Computed values

[r2SCAN] AlBa2O6Os in Fm-3m, #225: magnetisation = 0.00 T, lead of parallel spins over the best other order = -69.2 meV per magnetic atom
[r2SCAN+rVV10] GeO4Sn2 in P-1, #2: calculated band gap = 2.1 eV
[r2SCAN+rVV10] WRh3As5 in P21: formation energy = -0.4 eV/atom
[r2SCAN] Co3Si in I-4, #82: net magnetic moment = 1.0 μB/atom